First-principles data

formula  space group  system  functional  remark  result
α-aluminum(III) oxide  R-3c, #167  lanthanum on the aluminum site (La_Al), q = +1, S = 1/2, approximately C1 symmetry  DD-PBE0 on HSE06 geometries  -  total spin population on the Al atoms -0.02 electrons; total spin population on the La atoms 0.03 electrons; total spin population on the O atoms 0.99 electrons
thermal ALD process for MoSi2 with MoCl5 as the first precursor and SiH3Cl as the second reactant on Si-terminated tetragonal MoSi2(112)  -  doses: 10 Pa for 2 s then 100 Pa for 10 s, with 5 s purges  a mean-field microkinetic model on r2SCAN+rVV10//rev-vdW-DF2 (worse than guessing on published processes)  this model missed its lab check; some by-products' volatility is assumed; saturation is unsure, as dense layers rebuild the surface; no growth of MoSi2, with solid MoCl3 favoured; that may be false, as this functional puts deposition too far uphill  net Mo gain per ALD cycle at a substrate temperature of 100 °C 0.00 atoms/nm²; net Si gain per ALD cycle at a substrate temperature of 100 °C 0.00 atoms/nm²
reaction Rh(Cp)* + O* → Rh(cyclo[CCHCHCHCH])* + OH* on Rh(111)  -  -  rev-vdW-DF2  this method puts whole depositions too far uphill  surface reaction energy ΔE, each adsorbate in its own cell 0.21 eV
F-43m SiGe containing 7.3×10²⁰ cm⁻³ of Bi_Ge defects (3.12% of Ge sites)  -  atomically ordered alloy, neutral dopants on a regular lattice, r2SCAN cell of the dopant-free crystal, SOC off  DFT-r2SCAN  not checked against measurements  impurity potential seen by electrons 0.04 eV from E_C at a crystal momentum transfer of 0.57 Å⁻¹ (rms matrix element × V_cell) 26 eV Å³